Simulation summary

amorphous GaZnO_x (Ga/Zn = 2/1), O atom (bonded to 3 Ga at 1.85 to 1.96 Å), quenched sample no. 2, free of defects
functional: HSE06 on r2SCAN geometries
remark: such values missed their lab check; a learned potential made the glass
nuclear quadrupole coupling constant C_Q of ¹⁷O: 5.07 MHz

amorphous InGaZnO₄ quenched at 3 K/ps, O atom (bonded to 2 In, 1 Ga and 1 Zn; 3.83 Å from the defect) at interstitial H (charge -1; as H on metal; nearest metals Zn at 1.8 Å, In at 2.0 Å, Zn at 2.1 Å, Ga at 3.1 Å and Ga at 3.4 Å)
functional: r²SCAN
remark: such values missed their lab check; a learned potential made the glass; usually not the lowest form at this charge; includes a lasting rearrangement of the glass; the sign means little, as η is near 1
nuclear quadrupole coupling constant C_Q of ¹⁷O: -2.80 MHz
quadrupole asymmetry parameter η: 0.92

amorphous In-Zn oxide (In:Zn = 5:1), O atom (bonded to 3 In and 1 Zn at 2.09 to 2.28 Å), defect-free, quenched sample 2
functional: r²SCAN
remark: such values missed their lab check; a learned potential made the glass; the sign means little, as η is near 1
nuclear quadrupole coupling constant C_Q of ¹⁷O: -1.82 MHz
quadrupole asymmetry parameter η: 0.97

amorphous In-Ga-Zn oxide (In:Ga:Zn = 5:1:3), O atom (bonded to 2 In and 2 Zn at 1.95 to 2.19 Å) (the lower in coupling of 2 such), defect-free, quenched sample 2
functional: r2SCAN with semicore states
remark: such values missed their lab check; a learned potential made the glass
nuclear quadrupole coupling constant C_Q of ¹⁷O: -1.63 MHz

Ga₂O₃ in the amorphous state, O atom (bonded to 3 Ga at 1.83 to 2.07 Å), quenched sample no. 3, free of defects
functional: r2SCAN with semicore states
remark: such values missed their lab check; a learned potential made the glass
nuclear quadrupole coupling constant C_Q of ¹⁷O: 4.32 MHz

amorphous In-Ga-Zn oxide (In:Ga:Zn = 1:3:2), O atom (bonded to 1 In, 1 Ga and 1 Zn; 3.51 Å from the defect) at interstitial H (charge -1; as H on metal; nearest metals Zn at 1.6 Å, Ga at 1.8 Å, Zn at 2.8 Å, Zn at 2.9 Å and Ga at 2.9 Å)
functional: HSE06 on r2SCAN geometries
remark: such values missed their lab check; a learned potential made the glass; usually not the lowest form at this charge
nuclear quadrupole coupling constant C_Q of ¹⁷O: 5.05 MHz

amorphous InGaO_x (In/Ga = 2/1), O atom (bonded to 2 In and 2 Ga at 1.83 to 2.50 Å), quenched sample no. 2, free of defects
functional: LAK on r2SCAN geometries
remark: such values missed their lab check; a learned potential made the glass
nuclear quadrupole coupling constant C_Q of ¹⁷O: -2.98 MHz

a-In–Ga–Zn–O with cation ratio In:Ga:Zn = 2:1:1, O atom (bonded to 2 In, 1 Ga and 1 Zn at 1.94 to 2.35 Å), quenched sample no. 5, free of defects
functional: r²SCAN
remark: such values missed their lab check; a learned potential made the glass
nuclear quadrupole coupling constant C_Q of ¹⁷O: -3.98 MHz
quadrupole asymmetry parameter η: 0.32